DFT results

r2SCAN meta-GGA gives YLu2Sc3Pd6 (Immm) (+0.5% uniaxial strain along [001]) a maximum first-shell bond length around yttrium of 2.969 Å and a mean transverse strain ε_trans of -0.170 %.
DFT (PBEsol) gives CoSmY (#71) (+1% biaxial strain in the (100) plane) (remark: doubtful) a maximum first-shell bond length around yttrium of 2.754 Å and an out-of-plane strain normal to (100) of -0.649 %.
r2SCAN meta-GGA gives O6SnY2Zn (#12) (at 2.5 GPa) a maximum first-shell bond length around yttrium of 2.308 Å and a volume strain ε_V of -1.760 %.
r2SCAN meta-GGA predicts that Y4GeBiSe2 (Imma) (-1% biaxial strain in the (001) plane) has a maximum first-shell bond length around yttrium of 3.099 Å and an out-of-plane strain normal to (001) of 0.334 %.
r2SCAN meta-GGA predicts that Y3SiN (Cmcm) (-0.5% biaxial strain in the (001) plane) has a maximum first-shell bond length around yttrium of 2.456 Å and an out-of-plane strain normal to (001) of 0.306 %.